First-principles data

Formula  Case  Theory  Remark  Shortest interfacial O-Cu bond, adsorbate O to substrate Cu [Å]
Cr(acac)3 adsorbed on bare Cu(111)  coverage 0.67 per nm², intact  vdW-DF2  partly dissociated, with a bond stretched by over 18%  2.11